the gas-phase dissociative ionization e⁻ + Sb(iPr)Cl2 → Sb(iPr)Cl⁺ + Cl + 2 e⁻ was studied in r2SCAN-D4//ωB97X-D3(BJ) (remark: not checked against measurements), where its thermochemical onset at 0 K equals 11.18 eV. Within DFT (r2SCAN), a Zn atom (bonded to 5 O at 1.92 to 2.21 Å) in amorphous mixed oxide of indium, gallium and zinc in the atomic proportions 3:1:1 (pristine, quenched model 4) (remark: such values missed their lab check; a learned potential made the glass) is found to have a ⁶⁷Zn NQCC (C_Q) of -25.7 MHz and an asymmetry parameter of the nuclear quadrupole interaction of 0.52. Within r2SCAN on r2SCAN+rVV10 geometries, a Si atom (in H9NSi3; bonded to 3 H and N) of reacted trisilylamine (rearranged) on bare, unpassivated (100) TiN (adsorption density 0.86 nm⁻²) (remark: other products may be lower) is found to have a Bader atomic charge q(Si) in the electronic ground state of 2.72 e, a Bader charge on Si in the core-hole state, including the charge of the hole of 1.96 e and an increase in the adsorbate's Bader electron population with the core hole (an overestimate of the charge transfer) of 0.57. wurtzite-structure AlN with 16.7% of its cation sites occupied by Lu ((0001) film, in-plane biaxial strain +1%, a single quasi-random Al40Lu8N48 configuration) was studied in DFT (PBEsol) (remark: the same calculation in r2SCAN+rVV10 missed its lab check), where its thickness-mode electromechanical coupling coefficient kt² equals 15.9 %. the surface reaction Mo(NH2)Br2(ads) → Mo(NH)Br2(ads) + H(ads) on the Mo/N-terminated (001) plane of β-Mo2N was studied in harmonic transition-state theory on r2SCAN+rVV10//rev-vdW-DF2 (remark: the same calculation in rev-vdW-DF2 missed its lab check on barriers), where its log10 of the forward rate constant in s⁻¹ at 200 °C equals -1.4, its log10 of the forward rate constant in s⁻¹ at 300 °C equals 1.2, its log10 of the forward rate constant in s⁻¹ at 400 °C equals 3.1 and its log10 of the reverse rate constant in s⁻¹ at 300 °C, per site at unit coverages equals -0.2. an isolated pair of neutral F and As atoms (lowest electronic state found) was studied in scalar-relativistic r2SCAN, where its excitation energy from the lowest to the next electron configuration found at 0.15 Å equals 0.50 eV, its excitation energy from the lowest to the next electron configuration found at 0.2 Å equals 0.89 eV, its excitation energy from the lowest to the next electron configuration found at 0.25 Å equals 0.95 eV, its excitation energy from the lowest to the next electron configuration found at 0.45 Å equals 0.41 eV, its excitation energy from the lowest to the next electron configuration found at 0.5 Å equals 0.30 eV and its excitation energy from the lowest to the next electron configuration found at 0.6 Å equals 0.92 eV. Within rev-vdW-DF2, the CH3C(CH2)C(CH3)CH3/Ru(10-11) adsorption system is found to have a q_Bader(ads) of -0.34 e, a ΔΦ upon adsorption (1 adsorbate per 0.93 nm²) of -1.01 eV and a highest-frequency harmonic mode of the adsorbate of 3027 1/cm. The reaction O-H* + Hf(MeCp)2Me(OMe) → O-Hf(MeCp)2Me* + MeOH (Hf(MeCp)2Me(OMe) = methoxo(methyl)bis(methylcyclopentadienyl)hafnium) at a full inhibitor layer of aniline (bound by aniline + OH* → C6H6N* + H2O; 4.2 per nm²) on a-HfO2 slab with 6.7 surface OH per nm² (supercell area of 1.19 nm²) was studied in optB88-vdW//r2SCAN+rVV10 (remark: not checked against measurements; a surface atom is drawn up, over an unknown barrier; from a constrained structure, not a true saddle; one patch of a glass that a learned potential made), where its saddle-point energy relative to the isolated reactants equals 2.44 eV, its barrier height measured from the adsorbed state equals 3.45 eV and its shift of the transition-state energy by the inhibitor, inhibited less uninhibited surface, each at its best site equals 3.20 eV. Hf adatom on free-standing monolayer 2H-WS2 was studied in hybrid DFT (HSE06) (remark: the same atoms are lower as another defect; such sites, shapes and spins missed their lab check), where its total spin magnetization for charge state +2 equals 2 μ_B, its nearest-neighbor Hf–S distance in charge state +2 equals 2.45 angstrom, its vertical height of Hf above the outermost atomic layer of the monolayer, charge state +2 equals 1.60 angstrom, its q_Bader(Hf), charge state +2 equals 1.55 e, its total spin magnetization for charge state +1 equals 3 μ_B and its nearest-neighbor Hf–S distance in charge state +1 equals 2.53 angstrom. Within PBEsol ΔSCF on r2SCAN+rVV10 geometries, an I atom (bonded to Si) of intact adsorbed SiH2I2 on p(2×1)-O/Mo(110) (0.5 ML, threefold hollow) (adsorption density 0.89 nm⁻²) (remark: not checked against measurements; at best metastable, as a reacted form is lower) is found to have a BE(I 3d5/2) + Φ(adsorbate-free surface) − BE(I 3d5/2, I bonded to Si in SiH2I2 gas) of -1.06 eV. A Zn atom (bonded to 4 O; 2.60 Å from the defect) at an O vacancy holding one H (charge +1; as H on metal; the missing O was bonded to 2 In and 2 Zn; nearest metals Zn at 1.8 Å, In at 2.1 Å, In at 2.5 Å, Zn at 2.6 Å and In at 3.1 Å) in amorphous mixed oxide of indium, gallium and zinc in the atomic proportions 3:1:2 was studied in DFT (r2SCAN) (remark: not checked against measurements; a learned potential made the glass; without the cell's charged background, about 0.2 eV higher per unit of positive charge; with the core hole its sign may differ), where its initial-state zinc 1s core-electron binding energy minus its mean value in the film without defects equals 0.44 eV and its ΔEB(Zn 1s, initial state) with respect to the same site in the defect-free cell equals 0.21 eV. Interstitial H (charge +1; 1.5 Å into the amorphous SiO2 from the interface; nearest its centre are H at 0.0 Å, O at 1.0 Å and O at 2.0 Å) in a stack of amorphous SiO2 capped with amorphous Al2O3 was studied in PBEsol on HSE06 geometries (remark: atoms' shifts narrowly missed their lab check; one small model of the interface; includes a wider rearrangement of the stack), where its defect-induced initial-state Si 2p core-level shift for one atom 3.0 Å from the defect center equals 0.44 eV, its defect-induced initial-state O 1s core-level shift for one atom 3.1 Å from the defect center equals 0.38 eV, its defect-induced initial-state O 1s core-level shift for one atom 3.2 Å from the defect center equals 0.09 eV, its defect-induced O 1s core-level binding energy shift (initial-state approximation, single atom at 3.3 Å from the defect centre, lower-valued of 2 groups there) equals 0.37 eV, its defect-induced O 1s core-level binding energy shift (initial-state approximation, single atom at 3.3 Å from the defect centre, higher-valued of 2 groups there) equals 0.48 eV and its defect-induced initial-state Si 2p core-level shift for one atom 3.4 Å from the defect center equals 0.56 eV. adsorbed CH3CC on Si-terminated Mo5Si3(110) was studied in r2SCAN+rVV10//rev-vdW-DF2 (remark: the same calculation in rev-vdW-DF2 missed its lab check), where its formation energy w.r.t. CH4(g) + H2(g) equals 3.43 eV. an isolated pair of neutral Cl and Bi atoms (lowest electronic state found) was studied in scalar-relativistic r2SCAN, where its highest occupied molecular orbital (HOMO) energy at r = 1.3 Å equals -3.90 eV, its highest occupied molecular orbital (HOMO) energy at r = 1.4 Å equals -3.97 eV, its highest occupied molecular orbital (HOMO) energy at r = 1.5 Å equals -4.05 eV, its highest occupied molecular orbital (HOMO) energy at r = 1.6 Å equals -4.16 eV, its highest occupied molecular orbital (HOMO) energy at r = 1.8 Å equals -4.44 eV and its highest occupied molecular orbital (HOMO) energy at r = 2 Å equals -4.78 eV. the oxidation of the Si-Si bond in the silicon cluster model Si(SiH3)(OH)2-SiH3 by aqueous H2O2/NH3 (nonconcerted oxidation, 3 additional explicit H₂O, 1 M preformed etchant complex) was studied in ωB97M-V/SMD//B3LYP-D4 (remark: this method missed its lab check), where its Eel(reactant complex) − Eel(separated reactants) equals -49.2 kJ/mol, its electronic energy of the first transition state (Si-O bond formation) relative to the separated reactants equals -23.1 kJ/mol, its ΔE_elec of the intermediate (adduct) vs. separated reactants equals -45.5 kJ/mol, its electronic energy of the second transition state relative to the separated reactants (Si-O forms, Si-Si breaks, O-O breaks and H transfer) equals -23.5 kJ/mol and its product complex (PC) electronic energy relative to infinitely separated reactants equals -600.7 kJ/mol. Within DFT (r2SCAN), an O atom (bonded to 3 In; 3.29 Å from the defect) at interstitial H (charge -1; as a hydroxyl; nearest metals Zn at 2.3 Å, In at 2.5 Å, In at 2.6 Å, In at 2.6 Å and In at 2.8 Å) in amorphous mixed oxide of indium, gallium and zinc in the atomic proportions 4:1:1 (remark: not checked against measurements; a learned potential made the glass; it may ionize in a larger cell; metals trap two of the electrons, and in HSE06 such forms are almost never as stable as charge +1; without the cell's charged background, about 0.2 eV higher per unit of positive charge; with the core hole its sign may differ) is found to have an initial-state oxygen 1s core-electron binding energy minus its mean value in the film without defects of -0.30 eV and a ΔEB(O 1s, initial state) with respect to the same site in the defect-free cell of 0.11 eV.